| formula | symmetry | system | method | result |
|---|---|---|---|---|
| O3-NaScO2 | R-3m | - | r²SCAN | density 3.58 g/cm³; energy above competing phases -197 meV/atom; cohesive energy 5.81 eV/atom |
| MgNi$_{6}$Sb | Fm$\bar{3}$m | - | r²SCAN | density 8.55 g/cm³; energy above competing phases 79 meV/atom; cohesive energy 4.11 eV/atom; states at Fermi level 0.62 per eV per atom |
| Lu$_{2}$Pd$_{2}$Sm | R$\bar{3}$ | compare: mixture | LDA against the same mixture | energy in LDA above the mixture of its competing phases 61 meV per atom |
| O$_{6}$Rb$_{2}$SnTe | P$\bar{1}$ | - | HSE | calculated least direct gap 3.95 eV |